| Compound | Case | Method | Remark | Bader charge of Si (ground state) [e] | Bader charge of Si (with the core hole, counting its charge) [e] |
|---|---|---|---|---|---|
| OH-terminated amorphous SiO<sub>2</sub> (4.1 OH nm⁻²) | surface Si atom (bonded to 3 O, and to Si of the adsorbate; 1.5 Å below the adsorbate-free surface's top heavy atom) beside reacted SiF2 (inserted into a surface Si-O bond), adsorbed at an areal density of 0.69/nm² | r2SCAN on r2SCAN+rVV10 geometries | one small patch, and a learned potential made the glass; the surface is metastable, as it has a lower form; other products may be lower | 2.54 | 2.15 |